Simulation summary

We ran r2SCAN on the (20-21) surface of InAl2N3 (P63mc) (remark: may be polar) and found that its surface energy is 1.82 J/m2.

We ran r2SCAN+rVV10 on the (10-17) surface of rhombohedral K2Sn2O3 (R-3m) and found that its surface energy is 0.55 J/m2.

We ran r2SCAN on the (012) surface of Ba4SbCl5 (Pmn21) (remark: perhaps lowered by a distortion) and found that its surface energy is 0.37 J/m2.

We ran r2SCAN on the (001) surface of CaAl2O4 (P21/m) and found that its surface energy is 1.29 J/m2.

When the (001) surface of Sr2GdMoO6 (P21/c) is calculated with r2SCAN, the surface energy is 1.03 J/m2.

We ran r2SCAN+U on the (120) surface of βII-Li2MnSiO4 and found that its surface energy is 0.78 J/m2.

When the (116) surface of Ba3P2 (I-42d) is calculated with r2SCAN (remark: perhaps lowered by a distortion), the surface energy is 0.52 J/m2.

We ran r2SCAN on the (110) surface of half-Heusler LiMgBi (F-43m) and found that its surface energy is 0.48 J/m2.

When the (130) surface of LaYbSe3 (Cmcm) is calculated with r2SCAN+rVV10, the surface energy is 0.58 J/m2.

We ran r2SCAN on the (013) surface of Ca2MnPt2 (Immm) and found that its surface energy is 1.04 J/m2.

We ran r2SCAN on the (001) surface of HfRhCu2 (I4/mmm) and found that its surface energy is 2.12 J/m2.

We ran r2SCAN on the (011) surface of Ba6Pd (Pnma) and found that its surface energy is 0.33 J/m2.